DFT results

At the DFT (r2SCAN) level, P on N's site next to interstitial F in wurtzite GaN (P63mc) (charge +3, C1 symmetry, local vibrational mode: the 4th highest of 5, mainly a stretch of Ga-F, in a phonon gap) (remark: the structure may be metastable in r2SCAN) shows a proportion of the vibrational mode's kinetic energy localised on the fluorine of the defect of 0.61, a modal KE fraction (N neighbour, 1.71 Å from defect P) of 0.12, a proportion of the vibrational mode's kinetic energy localised on the phosphorus of the defect of 0.09, a fractional contribution to the mode kinetic energy from a Ga neighbour 1.93 Å away from the F of the defect of 0.05 and an angle between the c axis and the displacement of the defect F atom of 75 degrees.